## BaPdZn3 (space group Cmcm)
DFT (r2SCAN) results
quadrupole coupling size (Pd): 144 MHz
highest NQR line (Pd): 42.2 MHz

## Ce2SbON (space group I-4m2)
DFT (r2SCAN) results
quadrupole coupling size (O): 0.177 MHz
highest NQR line (O): 0.053 MHz
field gradient Vzz (N): 0.40 ×10²¹ V/m²
field gradient's asymmetry (N): 0.00
quadrupole coupling size (N): 0.198 MHz
highest NQR line (N): 0.148 MHz